{"formula": "Cu3Au-type Ir3Ti", "case": "(100) slab, TiIr-terminated, with 2 Ir beneath", "xc": "r2SCAN", "WF [eV]": 5.03}
{"formula": "Sb2Ti", "sg": "I4/mcm", "case": "(110) slab, Sb-terminated, with 2 Ti beneath", "xc": "r2SCAN", "WF [eV]": 4.61}
{"formula": "FeTaTe3", "sg": "P21/m", "case": "(100) surface, ending in Te over Te and Te", "xc": "r²SCAN+rVV10", "WF [eV]": 4.69}
{"formula": "Al4PdY5", "sg": "P4/mmm", "case": "(100) slab, PdAl4-terminated, with 5 Y beneath", "xc": "r2SCAN", "WF [eV]": 4.09}
{"formula": "cubic Laves phase Al2Er", "case": "(110) slab, ErAl-terminated, with Al beneath", "xc": "r2SCAN", "WF [eV]": 3.40}
{"formula": "Ba2CoGa6Rh", "sg": "R-3m", "case": "(0001) slab, Ba-terminated, with 3 Ga beneath", "xc": "r2SCAN", "WF [eV]": 1.94}
{"formula": "CoCrP", "sg": "Pnma", "case": "(100) slab, Cr-terminated, with Co beneath", "xc": "r2SCAN", "WF [eV]": 3.84}
{"formula": "S2Sc4Te", "sg": "Cmcm", "case": "(130) slab, Te-terminated, with Sc beneath", "xc": "r2SCAN", "WF [eV]": 3.05}
{"formula": "PVZr", "sg": "Pnma", "case": "(001) slab, Zr-terminated, with P beneath", "xc": "r2SCAN", "WF [eV]": 3.80}
{"formula": "Al3CoMn2", "sg": "P4/mmm", "case": "(100) slab, terminated by half a layer of Al, with Mn2Co beneath", "xc": "r2SCAN", "WF [eV]": 4.01}
{"formula": "Ag2SSnTe3Zn", "sg": "Cm", "case": "(010) slab, Ag-terminated, with Te beneath", "xc": "r²SCAN+rVV10", "WF [eV]": 5.28}
{"formula": "BiO5Y2", "sg": "P21/c", "case": "(102) slab, terminated by 6 O (out of 10 O), with YBi beneath", "xc": "r2SCAN", "WF [eV]": 6.00}